DFT results

| Crystal | Symmetry | Theory | Polycrystalline longitudinal elastic wave velocity vl [km s⁻¹] | Shear sound speed (polycrystalline) [km s⁻¹] | Debye temperature derived from elastic moduli [K] | experimental value |
|---|---|---|---|---|---|---|
| rock salt silver bromide | - | PBEsol | 3.119 | 1.238 | 147.3 | longitudinal speed of sound = 2.9 km/s, Debye temperature = 140 K (calorimetric, fit at T near theta/2) |
| AlIn3P4 | P-43m | PBEsol | 5.256 | 2.856 | 329.0 | - |
| antifluorite potassium selenide | - | PET-OMAD-S (machine-learned potential) | 3.337 | 1.807 | 180.6 | - |
| La3LuS4 | Pm-3m | PBEsol | 4.858 | 2.596 | 302.8 | - |